Within harmonic transition-state theory on r2SCAN+rVV10//rev-vdW-DF2, cyclo[CH<sub>2</sub>CH<sub>2</sub>CH<sub>2</sub>CH<sub>2</sub>CH<sub>2</sub>]* + * → cyclo[CH<sub>2</sub>CH<sub>2</sub>CH<sub>2</sub>CH<sub>2</sub>CH]* + H* on Mo/Si-terminated MoSi<sub>2</sub>(110) of the tetragonal polymorph (remark: the same calculation in rev-vdW-DF2 missed its lab check on barriers) is found to have a 200 °C forward rate constant, log10(k/s⁻¹) of 2.1, a 300 °C forward rate constant, log10(k/s⁻¹) of 3.9, a 400 °C forward rate constant, log10(k/s⁻¹) of 5.1, a common logarithm of the rate constant of the back reaction in s⁻¹ per site, at 300 °C and unit coverages of 6.8 and a log₁₀ of the surface reaction probability per collision from the gas phase at 300 °C of -6.6.
Within harmonic transition-state theory on RPBE//rev-vdW-DF2, the reaction SiCl4* → SiCl3* + Cl* on Si-terminated PtSi(011) (axes b < a < c) precovered with 10.1 Pt per nm² (1.58 nm² cell) (remark: the reactant is unbound in this method, so this means little) is found to have a 200 °C forward rate constant, log10(k/s⁻¹) of 9.2, a 300 °C forward rate constant, log10(k/s⁻¹) of 9.8 and a 400 °C forward rate constant, log10(k/s⁻¹) of 10.1.
Within harmonic transition-state theory on RPBE//rev-vdW-DF2, the reaction Al(CH3CH(CH2)CH3)2(Cp)* → Al(CH3CH(CH2)CH3)2* + (Cp)* on Al-terminated NiAl(100) (remark: a bond is so stretched that an adsorbate may be little more than its pieces; an adsorbate's ring lies on the surface, and has nearly left its metal; the barrier may be far too high, as the path may not begin at the reactant's lowest pose; the path may not begin at the reactant's pose) is found to have a 200 °C forward rate constant, log10(k/s⁻¹) of 2.4, a 300 °C forward rate constant, log10(k/s⁻¹) of 4.2 and a 400 °C forward rate constant, log10(k/s⁻¹) of 5.6.
CoH(PF<sub>3</sub>)<sub>4</sub>* → CoH(PF<sub>3</sub>)<sub>3</sub>* + PF<sub>3</sub>* on I-precovered, Si-terminated CoSi<sub>2</sub>(111) (4.7 I/nm²) (periodic surface cell of 1.49 square nanometres) was studied in harmonic transition-state theory on rev-vdW-DF2 (remark: this method missed its lab check on clean surfaces' barriers; only an estimate, as no saddle converged; may be too fast, as any rise to the separated fragments isn't counted), where its 200 °C forward rate constant, log10(k/s⁻¹) equals -6.0, its 300 °C forward rate constant, log10(k/s⁻¹) equals -2.5, its 400 °C forward rate constant, log10(k/s⁻¹) equals 0.0 and its log10 of the reactive sticking coefficient at 300 °C, neglecting site blocking by the layer equals -16.4.
Within harmonic transition-state theory on r2SCAN+rVV10//rev-vdW-DF2, the reaction Ru(EtCp)(dmpd)* → Ru(EtCp)* + dmpd* on Ru(10-15) precovered with 1.2 (EtCp) per nm² (1.69 nm² cell, dmpd: 2,4-dimethylpentadienyl) (remark: the same calculation in rev-vdW-DF2 missed its lab check on clean surfaces' barriers; may be too fast, as any rise to the separated fragments isn't counted) is found to have a 200 °C forward rate constant, log10(k/s⁻¹) of 11.3, a 300 °C forward rate constant, log10(k/s⁻¹) of 11.5, a 400 °C forward rate constant, log10(k/s⁻¹) of 11.7 and a log10 of the reactive sticking coefficient at 300 °C, neglecting site blocking by the layer of 0.0.
the reaction SiHCl3* → SiCl3* + H* on Si-terminated NiSi2(111) precovered with 5.2 CH2CHCH2 per nm² (1.15 nm² cell) was studied in harmonic transition-state theory on optB88-vdW//rev-vdW-DF2 (remark: the same calculation in rev-vdW-DF2 missed its lab check on clean surfaces' barriers; the surface itself rearranges; the layer has a lower arrangement that the search missed; the search may have missed a lower arrangement of the layer; no saddle was found on the path; may be too fast, as any rise to the separated fragments isn't counted), where its 200 °C forward rate constant, log10(k/s⁻¹) equals 4.1, its 300 °C forward rate constant, log10(k/s⁻¹) equals 5.8 and its 400 °C forward rate constant, log10(k/s⁻¹) equals 7.0.
F loss from TiF<sub>4</sub>* to form TiF<sub>3</sub>* and F* on the Si-terminated (111) facet of C54-type TiSi<sub>2</sub> already bearing 10.3 Cl adatoms per nm² (periodic surface cell of 1.36 square nanometres) was studied in harmonic transition-state theory on optB88-vdW//rev-vdW-DF2 (remark: the same calculation in rev-vdW-DF2 missed its lab check on clean surfaces' barriers; the surface itself rearranges; the layer rearranges into a lower form than its reference; counts from the reactant's rearranged layer; the top may be too high, as its layer is in a higher form than the reactant's; may include a further rebuilding of the surface; a lower path, on which other bonds change too, may exist; only an estimate, as no saddle converged; may be too fast, as any rise to the separated fragments isn't counted), where its 200 °C forward rate constant, log10(k/s⁻¹) equals -16.1, its 300 °C forward rate constant, log10(k/s⁻¹) equals -11.4 and its 400 °C forward rate constant, log10(k/s⁻¹) equals -8.0.
the reaction HCOOH* → CHOH* + O* on Ir(211) precovered with 1.6 (MeCp) per nm² (1.82 nm² cell) was studied in harmonic transition-state theory on RPBE//rev-vdW-DF2, where its 200 °C forward rate constant, log10(k/s⁻¹) equals 6.2, its 300 °C forward rate constant, log10(k/s⁻¹) equals 7.3, its 400 °C forward rate constant, log10(k/s⁻¹) equals 8.1 and its common logarithm of the rate constant of the back reaction in s⁻¹ per site, at 300 °C and unit coverages equals 2.2.
the reaction Co(iPr-amd)2* → Co(CH3CH(CH2)NC(CH3)NCH(CH3)CH3)(iPr-amd)* + H* on Co/Si-terminated CoSi(100) precovered with 10.2 H per nm² (1.56 nm² cell, iPr-amd: N,N'-diisopropylacetamidinate) was studied in harmonic transition-state theory on optB88-vdW//rev-vdW-DF2 (remark: the same calculation in rev-vdW-DF2 missed its lab check on clean surfaces' barriers; close to its periodic image, so may depend on the cell's size; may be too fast, as any rise to the separated fragments isn't counted), where its 200 °C forward rate constant, log10(k/s⁻¹) equals 3.7, its 300 °C forward rate constant, log10(k/s⁻¹) equals 5.2 and its 400 °C forward rate constant, log10(k/s⁻¹) equals 6.3.
the elementary reaction Co(acac)3(ads) + O(ads) → Co(CH<sub>3</sub>C(O)CHC(CH<sub>2</sub>)O)(acac)2(ads) + OH(ads) on the Co(0001) surface (acac: acetylacetonate) was studied in harmonic transition-state theory on RPBE//rev-vdW-DF2 (remark: the barrier may be far too high, as the path may not begin at the reactant's lowest pose; only an estimate, as no saddle converged), where its log10 k<sub>fwd</sub> (s⁻¹ per site, unit coverages) at 200 °C equals 3.1, its log10 k<sub>fwd</sub> (s⁻¹ per site, unit coverages) at 300 °C equals 4.8, its log10 k<sub>fwd</sub> (s⁻¹ per site, unit coverages) at 400 °C equals 6.0 and its common logarithm of the rate constant of the back reaction in s⁻¹ per site, at 300 °C and unit coverages equals 5.7.
Within harmonic transition-state theory on r2SCAN+rVV10//rev-vdW-DF2, the reaction SiH3CH3* → SiH2CH3* + H* on Si-terminated MnP-type RhSi(011) (axes b < a < c) precovered with 8.8 CH3 per nm² (periodic surface cell of 1.58 square nanometres) (remark: the same calculation in rev-vdW-DF2 missed its lab check on clean surfaces' barriers; the layer rearranges into a lower form than its reference; the layer has a lower arrangement that the search missed; the barrier may be too high, as the path starts above the reactants' lowest state; counts from the reactant's rearranged layer; the top may be too high, as its layer is in a higher form than the reactant's; the search may have missed a lower arrangement of the layer) is found to have a 200 °C forward rate constant, log10(k/s⁻¹) of -3.0, a 300 °C forward rate constant, log10(k/s⁻¹) of -0.8 and a 400 °C forward rate constant, log10(k/s⁻¹) of 0.8.
the surface step Rh(CH<sub>2</sub>CHCH<sub>2</sub>)(CO)<sub>2</sub>(ads) → Rh(CO)<sub>2</sub>(ads) + CH<sub>2</sub>CHCH<sub>2</sub>(ads) on Al/Rh-terminated RhAl(110) with a preadsorbed C<sub>2</sub>H<sub>5</sub> coverage of 4.0 nm⁻² (periodic surface cell of 1.01 square nanometres) was studied in harmonic transition-state theory on rev-vdW-DF2 (remark: this method missed its lab check on clean surfaces' barriers; the layer rearranges into a higher form than its reference, and a lower one may exist; DFT didn't follow the whole path; may be too fast, as any rise to the separated fragments isn't counted), where its 200 °C forward rate constant, log10(k/s⁻¹) equals 0.1, its 300 °C forward rate constant, log10(k/s⁻¹) equals 2.4 and its 400 °C forward rate constant, log10(k/s⁻¹) equals 4.1.